First-principles data

We ran DFT (LDA) on Ti3WAl4 [C2] (remark: doubtful: it includes the strain energy of another functional's geometry) and found that its formation energy is -0.25 eV/atom. When BaZnGe [P63/mmc] (+1.6% biaxial strain in the (0001) plane) is calculated with HSEsol, the theoretical band gap is 0.00 eV. When cubic BaFeO3 [Pm-3m] is calculated with hybrid DFT (HSE06), the theoretical band gap is 0.00 eV. When Sr6Pb2SO [Fm-3m] is calculated with DFT (PBEsol), the bulk modulus is 39 GPa.